{"formula": "amorphous InGaZnO4 of low density (4.75 g/cm³)", "case": "Zn atom (bonded to 4 O; 3.83 Å from the defect) at an O vacancy holding one H (charge -1; as H on metal; the missing O was bonded to 2 In, 1 Ga and 1 Zn; nearest metals Zn at 2.1 Å, Ga at 2.2 Å, In at 2.6 Å, Ga at 3.2 Å and In at 3.2 Å)", "xc": "LAK on r2SCAN geometries", "remark": "such values missed their lab check; a learned potential made the glass; it may ionize in a larger cell; metals trap two of the electrons, and in HSE06 such forms are almost never as stable as charge +1; includes a lasting rearrangement of the glass", "⁶⁷Zn quadrupole coupling constant (C_Q) [MHz]": 29.8}